First-principles data

LAK predicts that PtSSb (P213) has an atomic volume of 21.7 Å³/atom.
Hartree-Fock gives CaO3P (R-3) a threshold energy for strong absorption (10 per micrometer) of 10.97 eV, a reflectivity at 589 nm of 7.853 %, a real part of the complex refractive index at 589 nm of 1.779, an extinction coefficient at 589 nm of 0.000, a real part of the complex refractive index at 193 nm of 1.880 and an extinction coefficient at 193 nm of 0.000.